Calculated properties

Crystal; Space group; System; Method; Result; lab value
HfCoSi; P4/nmm, #129; -; HISS; density of states within about 0.4 eV of the Fermi energy 0.384 states/eV per atom; -
V₂WMoSi₈; P2/m, #10; -; r2SCAN; "a 6.311 Å; lattice constant b 3.174 Å; lattice constant c 8.395 Å"; -
SnGe₄C (100) surface; I-4m2, #119; 3.8 Å film, hydrogen-capped; PET-OMAD-S (machine-learned potential); E_surf with the bulk solid and H₂ molecules as reference states -0.010 J/m2; -
Zn₂SiO₄-II; -; C_Zn, 1 in 8; BEEF-vdW; "calculated maximum gap around the Fermi energy 1.433 eV; calculated energy gap between occupied and unoccupied states 1.433 eV"; undoped Zn2SiO4 (willemite, R-3): band gap = 5.4 eV